Computed values

[PBE+D3(BJ)] rhombohedral ordered WSe0.25S1.75 [R3m], +1% biaxial strain parallel to (0001), zero out-of-plane strain: E(ε) − E(0) = 3.224 meV/atom, avg. in-plane stress (+ = tension) = 2.858 GPa
[RPBE] tetragonal ordered InAs0.5Sb0.5 [P-4m2]: volume = 34.7 Å^3/atom
[LDA] trigonal Te [P3121]: K0 = 40 GPa; vs experimental value: bulk modulus = 24 GPa
[PET-MAD-S 1.6 (machine-learned potential)] orthorhombic InAlNSb [Pmm2]: volume = 20.7 Å^3/atom
[PBEsol] orthorhombic BaSrTi2O6 [Amm2], under 6 GPa pressure (remark: doubtful): orientationally averaged effective hole mass (harmonic average) = 1.125 m_0
[r²SCAN0] cubic perovskite PbTiO3: computed bandgap energy = 3.79 eV
[LDA] half-Heusler ZrCoBi, -0.75% axial strain in the [110] direction (remark: without LO-TO splitting): top zone-centre optical mode = 234 1/cm
[GFN1-xTB (tight binding)] trigonal WMo3S6Se2 [P3m1] (remark: doubtful: it relaxed to a cell whose proportions differ from the given one's by over 8%): volume = 18.0 Å^3/atom
[PBEsol] rhombohedral Zr2CN [R-3m], (0001)-plane biaxial strain: +1.5%: a-axis lattice constant = 3.312 Å, c = 15.85 Å, crystal density = 6.896 g/cm³, mean nearest-neighbour (NN) spacing = 2.322 Å, shortest C–neighbor distance in the first coordination shell = 2.320 Å, maximum first-shell bond length around carbon = 2.320 Å
[PBEsol] orthorhombic YCrGe2 [Cmcm]: net magnetization = 0.67 Bohr magnetons per atom
[r²SCAN] monoclinic ordered Si0.5Ge0.5 [P21/m], (001)-plane biaxial strain: +2.4%: computed bandgap energy = 0.54 eV; vs experimental value: Si0.5Ge0.5 (alloy, amorphous): optical gap = 1.45 eV (film, hydrogenated a-Si,Ge:H, about 50 at.% Ge, glow discharge, Tauc plot)
[PBE] trigonal PbZnO2 [P3m1], under 0.5 GPa pressure: volume = 16.6 Å^3/atom
[PBE] tetragonal ordered Sn0.125Ge0.125Si0.75 [P-42m] (remark: without LO-TO splitting): top zone-centre optical mode = 455 1/cm
[PBE+D3(BJ)] Sn2PtSe6 [P-3m1], at 4.5 GPa: volume strain εV = -8.235 %
[PBE+U] orthorhombic K2MnC2O6 [Fdd2]: net magnetization = 0.00 Bohr magnetons per atom
[PBE] monoclinic Ta2NbCN2 [Pm]: volume = 11.8 Å^3/atom
[GW (G₀W₀@PBE)] cubic PbF2, (001)-plane biaxial strain: +1.2%: computed bandgap energy = 6.13 eV; vs experimental value: unstrained PbF2 (cubic, Fm-3m): band gap = 5.0 eV
[PBE] MgZnTe2 [Pm]: ΔE relative to the Cm ordered structure (58% unlike pairs) = 3.604 meV/atom
[vdW-DF] monoclinic Cu3BrI2 [Cc]: K0 = 38 GPa
[PBE] tetragonal NbTiO4 [I-4m2]: crystal density = 4.508 g/cm³, mean nearest-neighbour (NN) spacing = 2.006 Å, a-axis lattice constant = 3.925 Å, c = 9.791 Å, mean bond length between the Nb site and its 6 nearest neighbours = 2.011 Å
[PBE] Pb2SnTiO6 [P4mm], -1.2% uniaxial strain along [110]: orientationally averaged effective hole mass (harmonic average) = 0.627 m_0, E(ε) − E(0) = 0.759 meV/atom, uniaxial tensile stress (negative in compression) = -1.455 GPa
[PBE] ScInN2 [C2/m]: shortest Sc–neighbor distance in the first coordination shell = 2.247 Å, maximum first-shell bond length around scandium = 2.323 Å
[LAK] Hf2TaC3 [Immm] (remark: doubtful: it includes the strain energy of another functional's geometry): E_f = -0.97 eV/atom
[PBEsol] tetragonal Ba2ZrSnO6 [P4/mmm] (remark: without LO-TO splitting): top zone-centre optical mode = 705 1/cm